DFT results

* GaIn$_{5}$Se$_{4}$S$_{2}$ (Cm): r2SCAN+D3(BJ) average spacing between adjacent layers 8.315 Å
* Hf$_{2}$SSe$_{2}$Te (Pm): PBE+D3(BJ) average spacing between adjacent layers 6.288 Å
* MoWS$_{2}$Se$_{2}$ (Pm): r2SCAN+D3(BJ) average spacing between adjacent layers 6.391 Å
* ordered Bi$_{2}$S$_{1.5}$Se$_{1.5}$ (C2/m): PBE+D3(BJ) average spacing between adjacent layers 9.384 Å
* ordered W$_{0.5}$Mo$_{0.5}$S$_{2}$ (Cm): PBE+D3(BJ) average spacing between adjacent layers 6.008 Å
* Ge₄SSeTe₂ (Pm): rev-vdW-DF2 average spacing between adjacent layers 11.39 Å
* 1T'-MoTe$_{2}$: PBE+D3(BJ) average spacing between adjacent layers 6.584 Å
* ReMoSe$_{4}$ (Cm): rev-vdW-DF2 average spacing between adjacent layers 6.539 Å
* MgP$_{2}$SnS$_{6}$ (C2): r2SCAN+rVV10 average spacing between adjacent layers 6.549 Å
* Sn$_{2}$ZrHfS$_{8}$ (Pm): r2SCAN+D3(BJ) average spacing between adjacent layers 5.917 Å
* InGa3Se4 (Cm): PBE+D3(BJ) average spacing between adjacent layers 8.054 Å
* HfWSe$_{4}$ (Cm): r2SCAN+D3(BJ) average spacing between adjacent layers 6.447 Å
* ReW$_{3}$S$_{6}$Se$_{2}$ (Cm): PBE+D3(BJ) average spacing between adjacent layers 6.156 Å
* SnSSe (P2/m): PBE+D3(BJ) average spacing between adjacent layers 5.928 Å
* MoSTe (Cm): rVV10 average spacing between adjacent layers 6.842 Å
* Sb2S3 (C2/m): PBE+D3(BJ) average spacing between adjacent layers 8.959 Å